Computed values

At the the study of doping limits (r²SCAN, against HSE06's band edges) level, AgHgVO₄ [C2/c, #15] shows a VBM-referenced Fermi energy at the hole-doping limit of 0.85 eV, an n-type pinning energy below the CBM of 1.43 eV and a lesser of the p-type doping limit above EV and the n-type doping limit below EC of 0.85 eV.
According to r²SCAN, Be3WN4 [Pmn21] has a volume of 9 Å³ per atom.
According to r²SCAN, Ti₂RuBi [P4/nmm, #129] has a volume of 22 Å³ per atom.
At the r²SCAN level, leiteite (ZnAs₂O₄) shows a formation enthalpy of -1.4 eV atom⁻¹.
At the r²SCAN level, HfV₂N₃ [C2/m, #12] shows a crystal density of 8.81 g cm⁻³, an E_coh of 6.51 eV atom⁻¹ and a DOS(EF) of 0.193 per eV per atom.
At the r²SCAN level, Ti2Ni7 [C2/m] shows a formation enthalpy of -0.3 eV atom⁻¹.
According to r²SCAN+rVV10, against HSE06's band edges, P substituting for Te in Mg₂CdBe₂Te₅ [Cc, #9] has an EA − EV for P of 0.46 eV and a min(ET − EV, EC − ET) for the deepest defect level of 0.46 eV.
According to HSE, NaInTe₂ [I4̄2d, #122] has a theoretical band gap of 2.1 eV.